Simulation summary

formula  symmetry  case  functional  remark  result
orthorhombic WAlS₄ (tungsten aluminum sulfide)  Cmmm, orthorhombic  shear strain of +1.8% between the [100] and [001] directions  r²SCAN  -  lowest optical-branch frequency at the BZ center (negative for an imaginary mode) -157.9 cm^-1
orthorhombic CoNiGeSi  Pmc2₁, orthorhombic  -  r2SCAN+rVV10  -  density of states within about 0.2 eV of the Fermi energy 0.301 states/eV per atom
trigonal InGeBiS  P3m1, trigonal  -  HSE06+D3(BJ)  -  calculated electronic band gap 0.50 eV
Cd4Zn3S6Se  R3m  +0.5% biaxial strain in the (0001) plane  HSE  -  calculated electronic band gap 1.73 eV
orthorhombic Ru-Rh-Pt-Al compound RuRhPtAl₃  Amm2, orthorhombic  -  HSE12  -  calculated electronic band gap 0.00 eV
monoclinic Ti-Pt compound Ti₂Pt₃  C2/m, monoclinic  -  GGA-PBEsol  -  density of states within about 0.2 eV of the Fermi energy 0.834 states/eV per atom; Hill-averaged shear modulus GH 86.39 GPa; isotropic Young's modulus in the Voigt–Reuss–Hill (VRH) scheme 229.7 GPa; Drude plasma energy ħω_p averaged over directions 3.195 eV; (ρλ)_avg over directions 13.60 10⁻¹⁶ Ω m²; ν_VRH 0.330
triclinic Na₂InSbI₃Br₃  P1, triclinic  -  r²SCAN  doubtful  electron band mass 0.70 m0
InGaAlP3  Cm  -  EV93  -  calculated electronic band gap 2.05 eV